First-principles data

## La1 Ni2 Sn1 (space group R-3m)
HSE06 results
electronic density of states near the Fermi level (within about 0.2 eV): 0.683 states/eV per atom
mean Fermi speed: 4.350 10⁵ m/s